[HSE06] WSiO4 in I4_1md, tetragonal: enthalpy of formation = -2.12 eV per atom
[LDA] AuRbSeTe2 in C2/c, monoclinic: enthalpy of formation = -0.39 eV per atom
[MACE-MPA-0 (machine-learned potential)] Na2Pd3O4 in Immm: enthalpy of formation = -0.95 eV per atom
[HSE06] Li4Sr3Ge2N6 in C2/m: enthalpy of formation = -0.60 eV per atom